Computed values

I⁻ production by DEA to gas-phase BHI with BH as the neutral fragment was studied in r2SCAN-D4//ωB97X-D3(BJ) (remark: not checked against measurements), where its thermochemical threshold energy at 0 K equals 0.37 eV.
Within LAK on r2SCAN geometries, an O atom (neighbours Zn at 1.93 Å (which has 3 O), Zn at 1.95 Å (4 O), Zn at 2.00 Å (4 O), Zn at 2.14 Å (5 O); 3.65 Å from the defect) at an O vacancy (charge +1; the missing O was bonded to 5 Zn; nearest metals Zn at 2.2 Å, Zn at 2.2 Å, Zn at 2.3 Å, Zn at 2.4 Å and Zn at 2.7 Å) in gallium zinc oxide (amorphous, 1 Ga per 5 Zn) (remark: a learned potential made the glass; it may ionize in a larger cell; this form is never the stable one in HSE06) is found to have a net s spin on the atom (in its PAW sphere) of 0.004 electrons and a net p spin on the atom (in its PAW sphere) of 0.043 electrons.
Within RPBE on rescaled r2SCAN geometries, a freestanding [111]-oriented nanowire, 0.59 nm in diameter, of cubic AlPt (No. 198) (modeled as a periodic Al8Pt8 cell of 16 atoms) (remark: this method missed its lab check on elements' work functions; partly reconstructed from the ideal cut) is found to have a work function of 4.32 eV.
Within RPBE//r2SCAN+rVV10, the removal of one surface atom as Al(g) on N adsorbed on clean Al(111), coverage 4.8 nm⁻² (surface unit cell of 0.83 nm²) (remark: not checked against measurements; a rebuilt layer, which a real surface needn't reach; an upper bound) is found to have a removal energy (at the easiest site found, with any ligands taken from the surface) of 3.63 eV.